DFT results

Formula	Symmetry	Case	Theory	Binding energy of one added B atom [eV]	Volume that one added B atom takes up [Å³]	Change of the cell's net moment with one B atom added [μB]
Y4Rh3Pt9	I4/mmm	interstitial B	r2SCAN	2.13	7.6	0.00